First-principles data

compound & theory & remark & log10 of the reverse rate constant in s⁻¹ at 300 °C, per site at unit coverages \\
\hline
elementary step MoNI3* → MoI3* + N* over Mo/N-terminated β-Mo2N(001) & harmonic transition-state theory on rev-vdW-DF2 & this method missed its lab check on barriers; the barrier may be far too high, as the path may not begin at the reactant's lowest pose; only an estimate, as no saddle converged & 7.6 \\
scission of surface-bound SiCl(CH3)2 into surface-bound SiClCH3 and CH3 on Mo(110) & harmonic transition-state theory on RPBE//rev-vdW-DF2 & only an estimate, as no saddle converged; a reactant or product has no intact minimum & 7.8 \\